Simulation summary

[PET-OMat-S (machine-learned potential)] GaAl4AsSb4 in R3m: incompressibility = 49 GPa
[PBEsol] Cs2TcBr4I2 in I4/mmm: incompressibility = 13 GPa
[PBEsol] IrPtGe4 in I4_1/amd: incompressibility = 147 GPa
[r2SCAN] Mg2Hg2SeTe3 in Pm: incompressibility = 40 GPa